{"compound": "4H-SiC", "space_group": "P63mc", "system": "B on C's site, 4H polytype, quasi-cubic (k) C site, neutral, 1 unpaired electron, 1e20 defects/cm³", "method": "PBEsol (partly with r2SCAN force constants) + T-matrix and Boltzmann transport", "remark": "the same calculation in r2SCAN missed its lab check; leaves out scattering by the defect's spin or reorientation; rough, as its electronic state depends on the k-points; the force constants are rough; sensitive to a small gap between the defect's levels", "avg. phonon-defect relaxation rate 1/τ_def (f = 2 THz) [ns⁻¹]": 0.45, "avg. phonon-defect relaxation rate 1/τ_def (f = 3 THz) [ns⁻¹]": 2.3, "avg. phonon-defect relaxation rate 1/τ_def (f = 4 THz) [ns⁻¹]": 7.8, "avg. phonon-defect relaxation rate 1/τ_def (f = 6 THz) [ns⁻¹]": 47, "avg. phonon-defect relaxation rate 1/τ_def (f = 8 THz) [ns⁻¹]": 76, "avg. phonon-defect relaxation rate 1/τ_def (f = 12 THz) [ns⁻¹]": 64}
{"compound": "β-Ga2O3", "space_group": "C2/m", "system": "Si on Ga's site, tetrahedral Ga site, charge +1, no free-carrier scattering, 1e20 defects/cm³", "method": "HSE06 (partly with r2SCAN force constants) + T-matrix and Boltzmann transport", "remark": "the same calculation in r2SCAN missed its lab check on dopants that give free carriers; the defect's scattering is probably a little low", "avg. phonon-defect relaxation rate 1/τ_def (f = 1.5 THz) [ns⁻¹]": 2.1, "avg. phonon-defect relaxation rate 1/τ_def (f = 2 THz) [ns⁻¹]": 18, "avg. phonon-defect relaxation rate 1/τ_def (f = 3 THz) [ns⁻¹]": 58, "avg. phonon-defect relaxation rate 1/τ_def (f = 4 THz) [ns⁻¹]": 64, "avg. phonon-defect relaxation rate 1/τ_def (f = 6 THz) [ns⁻¹]": 63}